First-principles data

[DFT-r2SCAN] Nb3AsP2 (100) surface (Fdd2, orthorhombic), film 4.8 angstroms in thickness (remark: doubtful: it includes the strain energy of another functional's geometry): specific surface energy = 1.88 J m-2
[DFT-r2SCAN] PdAu6Sn (P-6m2, hexagonal), antimony atom occupying a tin lattice site, site fraction 1/6: DOS within ~0.4 eV of EF = 0.310 states/eV per atom
[N12] Nb3Ni5Sb5 (C2, monoclinic), neutral nickel antisite on the niobium site (site 2 of 2), 26-atom supercell (remark: doubtful): M_tot per cell = 0.003 Bohr magnetons, maximum local spin moment = 0.001 Bohr magnetons
[DFT-HSE06] CsH2N (P21/m): calculated VBM–CBM gap = 3.21 eV
[mBEEF] YIn6GaN8 (P-42m, tetragonal), lead atom occupying an indium lattice site (site 3 of 3), site fraction 1/12 (remark: doubtful: it includes the strain energy of another functional's geometry): energy of substitution = 1.77 eV
[DFT-r2SCAN] ordered Ta0.5Nb0.5WMo2 (P2/m, monoclinic): mean separation ⟨d⟩ between niobium and its 8 closest neighbors = 2.761 angstrom, mean separation ⟨d⟩ between tungsten and its 8 closest neighbors = 2.761 angstrom
[r2SCAN+rVV10] PbMn2I6 (C2/m), sheet, 1 layer: enthalpy of formation = -0.99 eV per atom
[r2SCAN+rVV10] CoCu3Sn6 (001) surface (P21/c, monoclinic), film 18.2 angstroms in thickness: WF = 4.39 eV
[r2SCAN+rVV10] ordered In0.25Ga0.25Al0.5N (P3m1, trigonal), neutral indium vacancy (site 2 of 2), 48-atom supercell: M_tot per cell = 3 Bohr magnetons, maximum local spin moment = 0.650 Bohr magnetons
[DFT (LDA)] ordered PbCdSn2Te0.5S3.5 (Cm, monoclinic) (remark: doubtful: it includes the strain energy of another functional's geometry): enthalpy of formation = -0.57 eV per atom
[DFT (LDA)] NiPdAl2 (P21, monoclinic): DOS within ~0.4 eV of EF = 0.338 states/eV per atom
[DFT (LDA)] ZrAu2 (100) surface (I4/mmm, tetragonal), film 3.5 angstroms in thickness: DOS within ~0.2 eV of EF = 0.816 states/eV per atom